Calculated properties

ZrN [Fm-3m, No. 225], hydrogen atoms randomly occupying nitrogen lattice sites, N-site fraction 6%, overall site fraction 2.9/100 | DFT-PBEsol | mass density 7.34 g/cc | volume dilatation referred to a perfect lattice of as many sites (uncertain by no less than 0.5 percentage points) 0.1 %